Computed values

DFT-PBEsol predicts that WMo (space group No. 67) (+2% biaxial strain in the (100) plane) (remark: doubtful) has an E(ε) − E(0) of 19.56 meV per atom.
DFT-r2SCAN gives YSc3AlN5 (space group No. 44) (+1.2% biaxial strain in the (010) plane) an E(ε) − E(0) of 4.202 meV per atom and an avg. in-plane stress (+ = tension) of 4.992 GPa.
PET-MAD-S 1.6 (machine-learned potential) gives CsCuO2 (space group No. 63) (-0.75% biaxial strain in the (001) plane) an E(ε) − E(0) of 0.624 meV per atom and an avg. in-plane stress (+ = tension) of -0.601 GPa.
rigid-ion Morse (force field) gives SnGe2SiO8 (space group No. 47) (+0.75% biaxial strain in the (001) plane) an E(ε) − E(0) of 2.285 meV per atom and an avg. in-plane stress (+ = tension) of 4.918 GPa.
DFT-PBE predicts that InGa3B4O12 (space group No. 155) (-1.6% biaxial strain in the (0001) plane) has an E(ε) − E(0) of 7.506 meV per atom and an avg. in-plane stress (+ = tension) of -7.473 GPa.
DFT-r2SCAN gives TiPtSiGe (space group No. 31) (+3% uniaxial strain along [100]) an E(ε) − E(0) of 5.869 meV per atom and a uniaxial stress σ (positive in tension) of 4.046 GPa.
PET-OMat-S (machine-learned potential) predicts that Be2YN2Cl (space group No. 187) (-0.8% biaxial strain in the (0001) plane) has an E(ε) − E(0) of 1.605 meV per atom and an avg. in-plane stress (+ = tension) of -2.723 GPa.
MACE-MPA-0+D3(BJ) (machine-learned potential) gives Ba2SrTi3O9 (space group No. 65) (-0.75% uniaxial strain along [001]) an E(ε) − E(0) of 0.566 meV per atom and a uniaxial stress σ (positive in tension) of -1.946 GPa.
vdW-DF2 gives 2H-WTe2 (-3% biaxial strain in the (0001) plane) an E(ε) − E(0) of 21.76 meV per atom and an avg. in-plane stress (+ = tension) of -4.158 GPa.
GFN1-xTB (tight binding) predicts that SbB7N8 (space group No. 8) (+1.5% uniaxial strain along [010], other dimensions held) has an E(ε) − E(0) of 5.052 meV per atom and a uniaxial stress σ (positive in tension) of 9.672 GPa.
PET-OMAD-S+D3(BJ) (machine-learned potential) predicts that Sc2GaAlN4 (space group No. 156) (-1% biaxial strain in the (0001) plane) has an E(ε) − E(0) of 1.847 meV per atom and an avg. in-plane stress (+ = tension) of -2.472 GPa.
PET-OMat-S (machine-learned potential) predicts that MnP-type NiSi (space group Pnma) (+1.5% shear strain between [010] and [100]) (remark: doubtful: it relaxed to a cell whose proportions differ from the given one's by over 8%) has an E(ε) − E(0) of 1.005 meV per atom and a shearing stress of 1.757 GPa.